- removal of one neutral CO fragment from the free MoBr2(CO)⁻ ion to leave MoBr2⁻: ωB97M-V//ωB97X-D3(BJ) (remark: not checked against measurements) ΔE_diss(0 K) 0.92 eV
- gas-phase dissociation W(NtBu)2(NMe2)⁻ → W(NtBu)(NMe2)⁻ + NtBu: ωB97M-V//ωB97X-D3(BJ) (remark: not checked against measurements; a ground state's spin is unsure) ΔE_diss(0 K) 5.84 eV
- gas-phase release of a singly charged chlorine cation from TiCl2I⁺ to form TiClI: ωB97M-V//ωB97X-D3(BJ) (remark: not checked against measurements; unsure, as CCSD(T) disagrees) ΔE_diss(0 K) 8.32 eV
- the gas-phase dissociation MoBr(CO)2⁺ → MoBr(CO)⁺ + CO: ωB97M-V//ωB97X-D3(BJ) (remark: not checked against measurements; a ground state's spin is unsure) ΔE_diss(0 K) 1.30 eV
- reaction BO⁺(g) → B⁺(g) + O(g): ωB97M-V//ωB97X-D3(BJ) (remark: not checked against measurements) ΔE_diss(0 K) 3.54 eV
- the gas-phase dissociation InF2(OH)⁺ → InF2⁺ + OH: ωB97M-V//ωB97X-D3(BJ) (remark: not checked against measurements) ΔE_diss(0 K) 1.24 eV
- gas-phase dissociation Mo(EtCp)(CO)(NO)⁺ → Mo(EtCp)(NO) + CO⁺: ωB97M-V//ωB97X-D3(BJ) (remark: not checked against measurements; the double hybrid and the other functionals disagree; a ground state's spin is unsure) ΔE_diss(0 K) 9.49 eV
- gas-phase dissociation Mo(tBu)Cl5⁻ (rearranged) → Mo(tBu)Cl4⁻ + Cl: ωB97M-V//ωB97X-D3(BJ) (remark: not checked against measurements; far from the other functionals; spin-contaminated; lacks the spin-orbit correction) ΔE_diss(0 K) 2.03 eV
- gas-phase dissociation VMe⁻ → V⁻ + CH3: ωB97M-V//ωB97X-D3(BJ) (remark: not checked against measurements) ΔE_diss(0 K) 2.43 eV
- gas-phase dissociation AlMe2(StBu)⁺ → AlMe2⁺ + StBu: ωB97M-V//ωB97X-D3(BJ) (remark: not checked against measurements) ΔE_diss(0 K) 1.81 eV
- the gas-phase dissociation SnCl(OMe)⁺ → SnCl + OCH3⁺ (rearranged): ωB97M-V//ωB97X-D3(BJ) (remark: not checked against measurements) ΔE_diss(0 K) 1.26 eV
- gas-phase dissociation InMe2(OiPr)⁻ → InMe(OiPr) + CH3⁻: ωB97M-V//ωB97X-D3(BJ) (remark: not checked against measurements) ΔE_diss(0 K) 3.15 eV
- F atom loss from gas-phase GeF(OH)2⁻ to give Ge(OH)2⁻: ωB97M-V//ωB97X-D3(BJ) (remark: not checked against measurements) ΔE_diss(0 K) 5.93 eV
- the gas-phase dissociation HfFCl3⁻ → HfFCl2 + Cl⁻: ωB97M-V//ωB97X-D3(BJ) (remark: not checked against measurements) ΔE_diss(0 K) 2.68 eV
- O atom loss from gas-phase MoO(OH)2⁻ to give Mo(OH)2⁻: ωB97M-V//ωB97X-D3(BJ) (remark: not checked against measurements) ΔE_diss(0 K) 7.07 eV
- gas-phase dissociation Ni(iPr-amd)⁻ (rearranged) → Ni⁻ + iPr-amd, iPr-amd: N,N'-diisopropylacetamidinato: ωB97M-V//ωB97X-D3(BJ) (remark: not checked against measurements; spin-contaminated; lacks the spin-orbit correction) ΔE_diss(0 K) 2.71 eV
- Br atom loss from gas-phase ZrCl2Br⁻ to give ZrCl2⁻: ωB97M-V//ωB97X-D3(BJ) (remark: not checked against measurements; a ground state's spin is unsure; spin-contaminated) ΔE_diss(0 K) 4.42 eV
- gas-phase dissociation MgCp(SH)⁺ → MgCp + SH⁺: ωB97M-V//ωB97X-D3(BJ) (remark: not checked against measurements) ΔE_diss(0 K) 5.48 eV
- gas-phase dissociation GeF(dmamp)⁻ (rearranged) → Ge(dmamp) + F⁻, dmamp: 1-dimethylamino-2-methyl-2-propoxo: ωB97M-V//ωB97X-D3(BJ) (remark: not checked against measurements; the ion is at best metastable; a dipole-bound anion wouldn't show in this basis) ΔE_diss(0 K) 2.26 eV
- gas-phase dissociation VO(OiPr)3⁻ → VO(OiPr)2 + OiPr⁻: ωB97M-V//ωB97X-D3(BJ) (remark: not checked against measurements) ΔE_diss(0 K) 3.51 eV
- gas-phase dissociation dmae⁻ → CH2NMe2⁻ + HCHO, parent molecule: 2-dimethylaminoethoxyl radical: ωB97M-V//ωB97X-D3(BJ) (remark: not checked against measurements) ΔE_diss(0 K) 2.25 eV
- the gas-phase dissociation Ta(NEt)Br3⁻ → TaBr3 + NEt⁻: ωB97M-V//ωB97X-D3(BJ) (remark: not checked against measurements; a ground state's spin is unsure) ΔE_diss(0 K) 7.39 eV
- gas-phase unimolecular decomposition of the Bi(NH2)2 cation to the Bi(NH2) cation and neutral NH2: ωB97M-V//ωB97X-D3(BJ) (remark: not checked against measurements) ΔE_diss(0 K) 2.71 eV
- the gas-phase dissociation TiCl(OEt)⁺ → Ti(OEt)⁺ + Cl: ωB97M-V//ωB97X-D3(BJ) (remark: not checked against measurements) ΔE_diss(0 K) 4.21 eV
- gas-phase unimolecular decomposition of the Ta(SH)5 cation to the Ta(SH)4 cation and neutral SH: ωB97M-V//ωB97X-D3(BJ) (remark: not checked against measurements) ΔE_diss(0 K) 0.92 eV
- removal of one neutral CO fragment from the free Mo(C2H4)(CO)4⁻ ion to leave Mo(C2H4)(CO)3⁻: ωB97M-V//ωB97X-D3(BJ) (remark: not checked against measurements) ΔE_diss(0 K) 1.51 eV
- Cl atom loss from gas-phase SiHF2Cl⁻ to give SiHF2⁻: ωB97M-V//ωB97X-D3(BJ) (remark: not checked against measurements; the ion is at best metastable) ΔE_diss(0 K) 3.06 eV
- removal of one neutral CO fragment from the free FeF(CO)⁻ ion to leave FeF⁻: ωB97M-V//ωB97X-D3(BJ) (remark: not checked against measurements; spin-contaminated) ΔE_diss(0 K) 0.94 eV
- O loss from VOF3⁺ to give VF3⁺ in the gas phase: ωB97M-V//ωB97X-D3(BJ) (remark: not checked against measurements; unsure, as CCSD(T) disagrees) ΔE_diss(0 K) 2.38 eV
- gas-phase dissociation RuMeF2⁺ → RuMeF⁺ + F: ωB97M-V//ωB97X-D3(BJ) (remark: not checked against measurements; a ground state's spin is unsure) ΔE_diss(0 K) 3.33 eV
- gas-phase dissociation SnCl2(NMe2)2⁻ → SnCl2(NMe2)⁻ + NMe2: ωB97M-V//ωB97X-D3(BJ) (remark: not checked against measurements) ΔE_diss(0 K) 0.59 eV
- unimolecular decomposition of the isolated SeH(NCO) cation to SeH + NCO⁺: ωB97M-V//ωB97X-D3(BJ) (remark: not checked against measurements) ΔE_diss(0 K) 4.99 eV